When NbSeS (space group P-6m2) is calculated with r²SCAN+rVV10, the unscreened plasma energy of the conduction electrons is 1.76 eV, the lowest principal unscreened plasma frequency is 1.41 eV, the lowest bulk plasmon energy is 0.52 eV, the spectral width of the transmission window above the plasmon is 0.36 eV, the solar absorptance α_s (opaque) is 67 % and the visible light transmittance of a 10 nm film is 49 %.

When La4RuIr (space group C2/c) is calculated with r²SCAN, the absorption cross section per unit volume of a small sphere in water from 400 to 700 nm is 17 μm²/μm³ and the absorption cross section per unit volume of a small sphere in water from 700 to 1350 nm is 5.9 μm²/μm³.

We ran r²SCAN+rVV10 shifted to the HSE06 gap on NbSeSCl2 (space group P-1) and found that its calculated absorption onset relative to the band gap is 0.24 eV, its lowest photon energy with direct absorption coefficient α_dir ≥ 10 μm⁻¹ is 3.47 eV, its coefficient of direct absorption for 589 nm light is 0.00 per μm and its theoretical maximum power conversion efficiency of a 0.5 μm thick solar cell from direct absorption is 10.6 %.

When Sr2YSnO6 (space group P21/c) is calculated with r²SCAN, the average volume per atom is 14.5 Å3/atom.

We ran r²SCAN on Sr2Cu5Zn4 (space group Fmmm) and found that its EFG tensor eigenvalue V_zz for Sr is 4.56 ×10²¹ V/m², its η_Q(Sr) is 0.49, its magnitude of the Sr quadrupole coupling constant is 33.6 MHz, its max. NQR freq. (Sr) is 5.49 MHz, its EFG tensor eigenvalue V_zz for Zn is -4.32 ×10²¹ V/m² and its η_Q(Zn) is 0.47.

We ran r²SCAN+rVV10 on phosphammite ((NH4)2HPO4) and found that its ratio of bulk to shear moduli (K/G) is 1.79, its v_l is 4.74 km s⁻¹, its transverse sound velocity is 2.68 km s⁻¹, its Debye-averaged speed of sound is 2.98 km s⁻¹, its Debye characteristic temperature is 442 K and its κ_L,min is 1.4 W/mK.

When NaIn2NpBr6 (space group R3) is calculated with r²SCAN+rVV10, the μ_0M is 0.13 T.

We ran r²SCAN on LaAu3Si2 (space group C2/m) and found that its elastic stiffness constant C46 is 10.5 GPa.

We ran r²SCAN on Sc3MnGa2 (space group Cmmm) and found that its mean net atomic charge of Sc from Bader analysis is 1.36 e, its mean net atomic charge of Mn from Bader analysis is -0.93 e and its mean net atomic charge of Ga from Bader analysis is -1.58 e.

We ran r²SCAN on Na2GdF6 (space group P321) and found that its average volume per atom is 12.5 Å3/atom.

When Yb5Ni4Ge10 (space group P4/mbm) is calculated with r²SCAN, the Ge 4s orbital occupancy per atom is 1.3, the DOS-weighted average of E − E_F over occupied Ge 4s states is -8.68 eV, the Ge 4p orbital occupancy per atom is 2.7 and the DOS-weighted average of E − E_F over occupied Ge 4p states is -3.15 eV.

When Np2PuO6 (space group Immm) is calculated with r²SCAN, the net magnetization is 0.00 Bohr magnetons per atom.

We ran r²SCAN on YRhAl4 (space group Cmcm) and found that its imaginary dielectric function ε_2 (interband only) at 0.5 eV is 41, its imaginary dielectric function ε_2 (interband only) at 0.75 eV is 45, its imaginary dielectric function ε_2 (interband only) at 1 eV is 40, its imaginary dielectric function ε_2 (interband only) at 1.25 eV is 32, its imaginary dielectric function ε_2 (interband only) at 1.5 eV is 27 and its imaginary dielectric function ε_2 (interband only) at 2 eV is 22.

When Ba2Sr3GaAl5 (space group P-6m2) is calculated with r²SCAN, the Ba 5p orbital occupancy per atom is 5.9, the DOS-weighted average of E − E_F over occupied Ba 5p states is -14.20 eV, the Ga 4s orbital occupancy per atom is 1.7, the DOS-weighted average of E − E_F over occupied Ga 4s states is -5.27 eV, the Ga 4p orbital occupancy per atom is 3.3 and the DOS-weighted average of E − E_F over occupied Ga 4p states is -0.56 eV.

When rock-salt europium telluride (space group Fm-3m) is calculated with r²SCAN+rVV10, the optical reflectivity R at 450 nm is 26 %, the optical reflectivity R at 550 nm is 21 %, the optical reflectivity R at 633 nm is 20 % and the optical reflectivity R at 650 nm is 20 %.

When C18H12Br2MnN6 (space group P-1) is calculated with r²SCAN + SOC, the orbital moment μ_L of Mn for spins parallel to [−0.87 1 0.37] is 0.008 μB and the orbital moment μ_L of Mn for spins parallel to [1 0.70 0.35] is 0.004 μB.

We ran r²SCAN + SOC on C8H12O8Si (space group P-421c) and found that its SOC-induced valence-band spin splitting is 0.00 meV and its conduction-electron spin splitting is 0.00 meV.

When LaPd4Zn2Al (space group R-3m) is calculated with r²SCAN, the Zn 3d orbital occupancy per atom is 10, the DOS-weighted average of E − E_F over occupied Zn 3d states is -7.37 eV, the Al 3p orbital occupancy per atom is 2.4 and the DOS-weighted average of E − E_F over occupied Al 3p states is -4.13 eV.

We ran r²SCAN on Ca3CoGa3Ge2 (space group P-62m) and found that its Ca-3d N(E_F) per eV per Ca atom is 0.21, its Co-3d N(E_F) per eV per Co atom is 0.56, its Ga-4s N(E_F) per eV per Ga atom is 0.047, its Ga-4p N(E_F) per eV per Ga atom is 0.24, its Ge-4s N(E_F) per eV per Ge atom is 0.008 and its Ge-4p N(E_F) per eV per Ge atom is 0.37.

We ran r²SCAN+U+rVV10 on TlMnFe2Br8 (space group Cm) and found that its net magnetization is 0.33 Bohr magnetons per atom.

When Ir5In7 (space group I4mm) is calculated with r²SCAN, the formation energy from the elements is -0.20 eV/atom.

When Ti3ZnC (space group Pm-3m) is calculated with r²SCAN, the elastic shear modulus is 117 GPa, the Young's modulus is 282 GPa, the negative ratio of transverse to axial strain is 0.21, the crystal density is 5.14 g/cc, the inverse volume compressibility is 160 GPa and the universal elastic anisotropy index is 0.23.

We ran r²SCAN+rVV10 on Y5Te3 (space group P63/mcm) and found that its mean net atomic charge of Y from Bader analysis is 1.12 e and its mean net atomic charge of Te from Bader analysis is -1.86 e.

We ran r²SCAN on Hf2FeSi2 (space group P4/mbm) and found that its EFG tensor eigenvalue V_zz for Si is -1.81 ×10²¹ V/m² and its η_Q(Si) is 0.90.